Computed values

Crystal; Space group; Case; Functional; Remark; Result
the gas-phase dissociative ionization e⁻ + SnMe3(CH2Ph) → SnMe2(CH2Ph)⁺ + CH3 + 2 e⁻; -; -; ωB97M-V//ωB97X-D3(BJ); not checked against measurements; thermochemical threshold Eth(0 K) 8.99 eV
amorphous In-Zn mixed oxide with a molar In-to-Zn ratio of 1:3; -; Zn atom (bonded to 4 O at 1.93 to 2.08 Å), sample 2, generated by quenching, no defect introduced; r²SCAN with semicore states; "such values missed their lab check; a learned potential made the glass; the sign means little, as η is near 1"; C_Q(⁶⁷Zn) -22.5 MHz
amorphous HfO2 surface with an OH density of 6.7 nm⁻²; -; "reaction O-H* + MoO2Cl2 → O-MoO2Cl* + HCl at a full inhibitor layer of butanethiol (bound by BuSH + OH* → C4H9S* + H2O; 3.3 per nm²), 1.19 nm² supercell, gas pressure 10 Pa"; transition-state theory on r²SCAN+rVV10; "not checked against measurements; from a constrained structure, not a true saddle; one patch of a glass that a learned potential made; the top may be a constrained point on the way into the layer; with estimated vibrations"; "log10 A (s⁻¹), reaction from the adsorbed state, 400 °C 13.7; log k (base 10, k in s⁻¹) for the surface reaction from the adsorbed state at 400 °C 5.3"
α-Al2O3; R-3c; Cl on O's site next to interstitial H, in its lowest form at each charge; r2SCAN meta-GGA; not checked against measurements; "V_rel (q = +2, EF = VBM) 16.9 Å³; relaxation volume ΔV_rel of the +2 charge state, Fermi energy at the conduction band edge 32.9 Å³; change in formation energy per unit tensile biaxial strain in the (001) plane for charge state +2 with the Fermi level at the valence band maximum -176 meV/%; lowest slope of formation energy vs. tensile strain among defect orientations, uniaxial stress along [100], charge +2, Fermi level at the valence band maximum -102 meV/%; maximum strain derivative of the defect formation energy over orientations, uniaxial tension along [100], charge state +2, Fermi level at the VBM -39 meV/%"
α-cristobalite SiO2(101) with 4.9 Q³ silanols/nm²; -; "N atom (in a molecule with no bond to the surface; bonded to 2 C and Sn) of intact adsorbed Sn(NMe2)4, surface coverage 0.61 nm⁻²"; r²SCAN on r²SCAN+rVV10 geometries; -; "Bader charge on N in the ground state -1.30 e; Q_Bader of N (final state, incl. core-hole charge) -1.20 e; screening electrons gained by the adsorbate with the core hole (Bader count, which overstates charge transfer) 0.08"
w-Zn0.67Mg0.33O with Na at 4.17% of the metal sites and charge-balancing vacancies at 2.08% of the O sites; -; 0 GPa, Zn30Mg16Na2O47 quasirandom supercell, single configuration, one polar domain; r²SCAN+rVV10; not checked against measurements; "piezoelectric modulus e33 1.54 C/m2; piezoelectric modulus e31 -0.60 C/m2; piezoelectric modulus e15 -0.46 C/m2; effective piezoelectric stress coefficient e31,f of a clamped film -1.51 C/m2"
Ti(NH3)Br4* → Ti(HBr)(NH2)Br3* on N/Ti-terminated TiN(100); -; -; optB88-vdW//rev-vdW-DF2; "this method puts whole depositions too far uphill; a bond is so stretched that an adsorbate may be little more than its pieces"; ΔrE for separately adsorbed species 1.33 eV
gas-phase NCO⁺ formation via e⁻ + AlH2(NCO) → AlH2 + NCO⁺ + 2e⁻; -; -; ωB97M-V//ωB97X-D3(BJ); not checked against measurements; thermochemical threshold Eth(0 K) 17.05 eV
the gas-phase dissociative electron attachment e⁻ + AsH2(CF3) → AsH(CF3) + H⁻; -; -; PBE0-D3(BJ)//ωB97X-D3(BJ); not checked against measurements; thermochemical threshold Eth(0 K) 2.46 eV
ordered Hf0.5Zr0.5O2; Pc, #7; Cu substitutional on Hf (Cu_Hf), polar orthorhombic phase, Hf and Zr in alternate (001) planes, charge -2, spin 1/2, about C1 symmetry, nucleus: Zr with 7 O at 2.02 to 2.37 Å, 3.62 Å from the atom with the most spin; HSE06 hybrid DFT; "hardly checked against measurements for such a metal; the isotropic part is numerically unsure by about 3 MHz; the isotropic part lacks core polarization"; "⁹¹Zr hyperfine interaction tensor eigenvalue closest to zero -0.93 MHz; A(⁹¹Zr) principal value (middle in magnitude) -1.15 MHz; A(⁹¹Zr) principal value (largest in magnitude) -2.01 MHz"
gas-phase reaction CH3C(NH)NH2 → NH2CNH + CH3; -; -; a collision-limit estimate on ωB97M-V//PBE0-D3(BJ) with Lindemann falloff; not checked against measurements; decadic logarithm of the maximum rate coefficient in s⁻¹ at 300 °C in 100 Pa of N2 -15.8
the gas-phase dissociation MoCl3(OtBu)⁻ → MoCl2(OtBu)⁻ + Cl; -; -; ωB97M-V//ωB97X-D3(BJ); not checked against measurements; fragmentation energy at 0 K 4.06 eV
Rh on Cu's site in amorphous Cu50Zr50; -; mean over sites; PBEsol on r²SCAN geometries; "not checked against measurements; a learned potential made the glass; some hops end in hardly any well; sites were chosen for an easy hop of the host's atom"; energy barrier for hopping into an adjacent Cu vacancy 0.86 eV
amorphous oxide with a metal composition of In:Ga:Zn = 3:2:1; -; In atom (bonded to 5 O at 2.07 to 2.18 Å) (the lower in coupling of 2 such), sample 1, generated by quenching, no defect introduced; r2SCAN meta-GGA; "such values missed their lab check, which had only other elements; a learned potential made the glass"; "¹¹⁵In C_Q 176 MHz; quadrupolar asymmetry parameter ηQ 0.40"
the gas-phase reaction MoH2Cp2 + SiH3OSiOSiH3 → MoH(SiH(OSiH3)2)Cp2; -; "second reactant: a molecular model of a twofold Si, which is a silylene; surface modeled: silica"; transition-state theory with Eckart tunneling on ωB97M-V//ωB97X-D3(BJ); not checked against measurements; "log10(k∞/cm³ molecule⁻¹ s⁻¹) at 100 °C -17.5; log10(k∞/cm³ molecule⁻¹ s⁻¹) at 200 °C -17.2; log10(k∞/cm³ molecule⁻¹ s⁻¹) at 300 °C -16.9; log10(k∞/cm³ molecule⁻¹ s⁻¹) at 400 °C -16.7"
reaction SiCl2OCH(CH2N(CH3)2)(CH3)* → SiClOCH(CH2N(CH3)2)(CH3)* + Cl* on Ni/Si-terminated NiSi(010) (axes b < a < c); -; -; rev-vdW-DF2; "not checked against measurements; the surface itself rearranges"; ΔrE for separately adsorbed species -0.12 eV
free pair of neutral gallium and indium atoms; -; lowest electronic state found, head-on collision, vs. center-of-mass energy; scalar-relativistic PBE0; not checked against measurements; "distance of closest approach at 1 eV 2.001 Å; distance of closest approach at 3 eV 1.862 Å; distance of closest approach at 10 eV 1.631 Å; distance of closest approach at 30 eV 1.384 Å; distance of closest approach at 100 eV 1.116 Å; distance of closest approach at 300 eV 0.882 Å"
gas-phase reaction TiCpI3 → TiCpI2 + I; -; -; a collision-limit estimate on CCSD(T)//PBE0-D3(BJ); not checked against measurements; "upper limit of log10 k∞ (k∞ in s⁻¹) at 200 °C -6.9; upper limit of log10 k∞ (k∞ in s⁻¹) at 300 °C -2.5; upper limit of log10 k∞ (k∞ in s⁻¹) at 400 °C 0.6"
H-terminated Si0.5Ge0.5(100)-(2×1) (one H per dimer atom); -; "Al atom (in C5H13AlO; bonded to O and 2 C, and to Ge of the surface) of reacted AlMe2(OiPr) (inserted into a surface Ge-Si bond), surface coverage 0.82 nm⁻²"; r²SCAN+rVV10; "one random arrangement of the alloy; other products may be lower"; "aluminum–oxygen bond length 1.92 Å; aluminum–carbon bond length 1.97 Å; adsorbate–surface Al–Ge bond length 2.52 Å; vertical position with respect to the top non-H surface atom prior to adsorption 2.2 Å"
amorphous oxide with a metal composition of In:Ga:Zn = 4:1:1; -; "Ga atom (bonded to 4 O; to 5 O without the defect; 2.37 Å from the defect) at an O vacancy holding two H (charge +2; as one H on metal and a hydroxyl; the missing O was bonded to 2 In, 1 Ga and 1 Zn; nearest metals In at 1.6 Å, Ga at 2.4 Å, In at 2.5 Å, Zn at 2.8 Å and In at 3.7 Å)"; LAK on r²SCAN geometries; "such values missed their lab check; a learned potential made the glass"; ⁷¹Ga quadrupolar coupling constant C_Q -11.0 MHz
La-substituted polar orthorhombic HfO2 with La on 6.25% of cation sites and 1.56% of the O sites vacant to compensate it; -; one Hf30La2O63 quasi-random supercell as a single-domain (111) film, equibiaxial strain of -1%, Voigt axes set with 1 on the long axis and 3 on the polarization vector counted from the fluorite structure; DFT (PBEsol); not checked against measurements; "piezoelectric modulus e33 -1.47 C/m2; piezoelectric modulus e31 -1.32 C/m2; piezoelectric modulus e32 -1.44 C/m2; piezoelectric modulus e15 -0.26 C/m2; piezoelectric modulus e24 0.65 C/m2"
clean W(110); -; "reaction Ru(tmm)(CO)3 → C7H5O3Ru* + H* (by C-H scission; Ru(tmm)(CO)3 = tricarbonyl(trimethylenemethane)ruthenium), 1.13 nm² supercell, gas pressure 10 Pa"; transition-state theory on optB88-vdW//r²SCAN+rVV10; r2SCAN+rVV10 missed its lab check on sticking probabilities; "log10(k_rev/s⁻¹) at 250 °C 4.5; log10 of the reactive sticking coefficient at 250 °C 0.0"
YNi3Ga2; P6/mmm, #191; r²SCAN geometry; LAK; -; "a-axis ρ₀λ figure of merit in the constant-mean-free-path approximation 42.9 ×10⁻¹⁶ Ω m²; ρ₀λ product along c (constant mean free path approximation) 6.64 ×10⁻¹⁶ Ω m²; product of bulk resistivity and electron mean free path ρ0λ (constant λ, conductivity averaged over directions) 15.2 ×10⁻¹⁶ Ω m²"
perovskite-type SrTiO3 in which calcium replaces 2 of the strontium atoms in 8 formula units; -; one quasi-random cell, stress-free, space group Pmm2, pseudocubic axes a ≤ b ≤ c, single domain at 0 K and fixed strain; DFT (PBEsol); "the same calculation in r2SCAN+rVV10 missed its lab check; the perovskite cell's tilts and polarity may come from its cation order; the cell is polar, so this may be a frozen ferroelectric's response; omits the quantum motion that keeps real SrTiO3 non-polar"; "a-axis relative permittivity between −1 and +1 MV/cm 220; field-induced polarization along a at 1 MV/cm 19.39 μC/cm²; energy-storage density W at E = 1 MV/cm (E ∥ a) 6.47 J/cm³"